Task: estimate the transition-state theory on optB88-vdW//r2SCAN+rVV10 (no better than guessing on published processes) result for the initial uptake of bis(ethylcyclopentadienyl)ruthenium after the inhibitor (dimethylamino)dimethyl(3,3,3-trifluoropropyl)silane (100 Pa; a layer with a one-molecule gap in each cell wherever it stays, which leaves SiOCH with none) on clean Cu(111) vs. SiOCH modelled as methylated a-SiO2 with 2.8 Si-CH3/nm² and 1.4 OH/nm² (precursor at 10 Pa) (remark: r2SCAN+rVV10 missed its lab check on sticking probabilities; first steps on ideal surfaces, not a film's selectivity; one patch of a glass that a learned potential made; the limits are for a further step that takes 1 s or no time; the slab may have a lower form; this approach missed its lab check on selectivity; uptake on Cu(111) may be too high; uptake on SiOCH may be too high).
Answer: lower bound on the uptake rate on Cu(111) relative to that on SiOCH at 150 °C, as log10 9.4, lower bound on the uptake rate on Cu(111) relative to that on SiOCH at 250 °C, as log10 9.8, lower bound on the uptake rate on Cu(111) relative to that on SiOCH at 350 °C, as log10 7.6, upper bound on log10 of the uptake-rate ratio, Cu(111) to SiOCH, at 150 °C 18.1, upper bound on log10 of the uptake-rate ratio, Cu(111) to SiOCH, at 250 °C 13.2 and upper bound on log10 of the uptake-rate ratio, Cu(111) to SiOCH, at 350 °C 10.4